{"compound": "CaPdIrO6", "space_group": "P-31c", "system": "at T = 300 K", "method": "r²SCAN", "median free path (heat carriers) [nm]": 35, "median speed (heat carriers) [km/s]": 2.6, "median lifetime (heat carriers) [ps]": 13}